Calculations on the (112̄0) face of rhombohedral PbSnSSe (space group R3m) (10.5 Å film) with rVV10 yield a computed band-gap energy of 0.4 eV. Calculations on the (111) face of bcc Fe (11.3 Å film) with revPBE yield a total magnetic moment per atom of 2.3 Bohr magnetons per atom. Calculations on a sheet of B3P2N with DFT-PBEsol yield a VBM depth below vacuum of 4.4 eV. Calculations on the (112̄0) face of rhombohedral lithium tantalum niobium oxide Li₂TaNbO₆ (space group R3̄) (5.2 Å film) with DFT-PBE (remark: doubtful: the cells may differ in a second way, such as a distortion that only some of them made, so their differences needn't come from the stated change) yield a specific surface energy of 0.7 J/m^2.